First-principles data

Zn2SnO4 (P4122) doped with 3.1×10^21 cm^-3 Si on Zn sites (12.5% substitution) (dopants: neutral and periodic, site neighbors: 4 O, lattice: undoped r2SCAN, site symmetry: 1, SOC: off) was studied in r²SCAN (remark: not checked against measurements; the host is distorted throughout the cell; the conduction band edge is ill-defined), where its ΔE of the lowest split CBM level (doped minus undoped) equals -0.863 eV, its spectral weight of the lowest level of the split conduction band edge equals 72 %, its dopant-induced shift of the second-lowest CBM sublevel equals 1.188 eV and its spectral weight of the second-lowest level formed by splitting of the conduction band edge E_c equals 15 %.

cubic diamond (Fd-3m) with 1.56% substitution of C by Al (dopant density 2.8×10²¹ cm⁻³) (periodic dopants in the neutral charge state, lattice vectors of the r2SCAN-relaxed undoped host, spin-orbit effects omitted) was studied in HSE06 on r2SCAN geometries (remark: not checked against measurements; its carriers are neither clearly free nor bound), where its doping-induced shift of the lowest level of the split conduction band edge (minority spin) equals 0.013 eV, its spectral weight of the lowest component of the split conduction band minimum in the minority-spin channel equals 43 %, its doping-induced energy shift of the second-lowest CBM sublevel, minority spin equals 0.128 eV and its spectral weight of the second-lowest CBM-derived level (minority spin) equals 51 %.

2H-MoSe2 (P63/mmc) with Zr on 4.17% of the Mo sites (6.7×10²⁰ cm⁻³) (bulk layered crystal, periodic array of neutral dopants, at the undoped r2SCAN+rVV10 lattice, no spin-orbit coupling) was studied in HSE06 on r2SCAN+rVV10 geometries (remark: not checked against measurements; its carriers are neither clearly free nor bound), where its ΔE of the lowest split CBM level (doped minus undoped) equals -0.019 eV, its spectral weight of the lowest level of the split conduction band edge equals 39 %, its dopant-induced shift of the second-lowest CBM sublevel equals 0.057 eV, its spectral weight of the second-lowest level formed by splitting of the conduction band edge E_c equals 34 %, its energy shift upon doping of the third-lowest level of the split conduction band minimum equals 0.106 eV and its weight of the third-lowest level split from the CBM equals 18 %.

Within TASK on r2SCAN geometries, Cd-doped 4H-SiC (P6₃mc, 1.3×10²¹ cm⁻³, 2.78% of C sites substituted) (periodic supercell, dopant charge state q = 0, h site next to 4 Si, undoped r2SCAN cell parameters, site point group 3m, SOC not included) (remark: not checked against measurements; another form is close in energy, and other methods may prefer it) is found to have a ΔE of the lowest split CBM level (doped minus undoped) of -1.303 eV, a spectral weight of the lowest level of the split conduction band edge of 11 %, a dopant-induced shift of the second-lowest CBM sublevel of 0.056 eV, a spectral weight of the second-lowest level formed by splitting of the conduction band edge E_c of 67 %, an energy shift upon doping of the third-lowest level of the split conduction band minimum of 0.278 eV and a weight of the third-lowest level split from the CBM of 14 %.